## ScInGa<sub>2</sub>O<sub>6</sub> in R3, Sn<sub>In</sub> center, 1 of 4 replaced
RPBE results
remark: doubtful: it includes the strain energy of another functional's geometry
substitution energy E<sub>sub</sub>: 1.19 eV

## zinc-blende ScN in F-43m, (110) surface, 6.8 Å film
PET-OMat-S (machine-learned potential) results
γ<sub>surf</sub>: 1.51 J/m²

## ZrTa<sub>2</sub>C<sub>3</sub> in P-3m1, N<sub>C</sub> center (site 2 of 4), 1 of 18 replaced
DFT-PBEsol results
DOS within ~0.4 eV of E<sub>F</sub>: 0.281 states/eV per atom

## ordered Si<sub>0.5</sub>Ge<sub>0.3</sub>Sn<sub>0.2</sub> in R3m
DFT-PBE results
Voigt–Reuss–Hill shear modulus: 39.37 GPa
Young's modulus E in the Hill approximation: 97.33 GPa
single-crystal elastic constant C11: 110.9 GPa
single-crystal elastic constant C12: 36.85 GPa
single-crystal elastic constant C13: 31.03 GPa

## alpha-quartz silica in P3<sub>2</sub>21, (0001) face, 9.2 Å thick layer
LAK results
electron affinity (EA): 4.62 eV
observed: SiO2 (amorphous): electron affinity = 0.9 eV (300 K, approximate)

## InS in C2/m, sheet, 2 layers
HSE06@PBE results
electron affinity (EA): 3.61 eV

## ordered Sn<sub>0.5</sub>Ge<sub>0.5</sub>S<sub>0.5</sub>Te<sub>0.5</sub> in R3m, neutral S<sub>Te</sub> center, pure-element reservoirs, 28-atom supercell
RPBE results
remark: doubtful: it includes the strain energy of another functional's geometry
E<sub>f</sub>: -0.38 eV

## TaNbC2 in R-3m
DFT-PBEsol results
DOS within ~0.4 eV of E<sub>F</sub>: 0.328 states/eV per atom

## Si<sub>4</sub>Ge<sub>3</sub>C in P-43m
DFT-PBE results
volume: 18.6 A^3/atom

## CaMg<sub>2</sub> in P6<sub>3</sub>/mmc, (10-10) face, 5.4 Å thick layer
DFT-PBEsol results
electron work function: 3.04 eV

## NbWS3Se in P3m1, Mo substituting for Nb, 1 in 4
GFN1-xTB (tight binding) results
DOS within ~0.4 eV of E<sub>F</sub>: 0.393 states/eV per atom

## Ti2Pd3 in Cmcm
SCAN results
DOS within ~0.4 eV of E<sub>F</sub>: 0.711 states/eV per atom

## Cd<sub>2</sub>MnS<sub>3</sub> in Imm2, (010) face, 18.1 Å thick layer
DFT-PBEsol results
maximum spin magnetic moment on a single atom: 4.111 μB

## SnPbS2 in P4/mmm
SevenNet-0 (machine-learned potential) results
elastic Debye temperature θ<sub>D</sub>: 208.4 K

## Si4GeC3 in P-43m, N substituting for Ge, 1 in 4
DFT-PBE results
a-axis lattice constant: 4.593 Å
average nearest-neighbor distance at the 4-coordinate dopant site: 1.940 Å
relative change in mean atomic volume: -5.807 %

## CoNiSi<sub>2</sub> in Pmc2<sub>1</sub>
DFT-PBE results
volume: 12.0 A^3/atom